Calculated properties

At the rev-vdW-DF2 level, on Rh(211), the step Rh(cyclo-C(CH2)CHCHCHCH)(a) → Rh(a) + cyclo-C(CH2)CHCHCHCH(a) shows a length of the breaking Rh-C bond in the transition state of 2.44 Å, a magnitude of the TS imaginary frequency with the slab atoms held fixed of 74 cm-1, a transition-state net Bader charge of the adsorbate of -0.21 e and a zero-point vibrational energy correction to the forward reaction barrier of -0.01 eV.
According to rev-vdW-DF2, the reaction Rh(C2H4)2(Cp)* → Rh(C2H4)(Cp)* + C2H4* on Si-terminated MnP-type RhSi(011) (axes b < a < c) has a length of the breaking Rh-C bond in the transition state of 2.96 Å, a magnitude of the TS imaginary frequency with the slab atoms held fixed of 82 cm-1, a transition-state net Bader charge of the adsorbate of 0.01 e and a zero-point vibrational energy correction to the forward reaction barrier of -0.10 eV.